Simulation summary

compound, space group, system, functional, result
HfSn3O8, I-42m, external pressure of 10 GPa, r2SCAN, orientationally averaged effective hole mass (harmonic average) 1.495 m0
Ba2Ca3As2O2, I4/mmm, -, r2SCAN, orientationally averaged effective hole mass (harmonic average) 0.903 m0
SnPtS4, P-3m1, "+2.25% (0001) biaxial strain, out-of-plane dimension fixed", rVV10, orientationally averaged effective hole mass (harmonic average) 1.490 m0
B6N5As, P-62m, -, GFN1-xTB (tight binding), orientationally averaged effective hole mass (harmonic average) 0.310 m0; Voigt–Reuss–Hill shear modulus 73.29 GPa; polycrystalline Young's modulus (Hill) 184.9 GPa; elastic stiffness coefficient c11 756.8 GPa; elastic stiffness coefficient c12 256.0 GPa
CdZnTe2, R3m, biaxially strained by +2% in the (0001) plane, PBE+rVV10L, orientationally averaged effective hole mass (harmonic average) 0.202 m0
Pb2ZrSnO6, I4mm, -, LDA, orientationally averaged effective hole mass (harmonic average) 0.642 m0
Nowotny–Juza LiCdP, -, -, PBE, orientationally averaged effective hole mass (harmonic average) 0.167 m0
CsRbSc2Se4, C2/m, -1% uniaxial strain along [001], LDA, orientationally averaged effective hole mass (harmonic average) 0.374 m0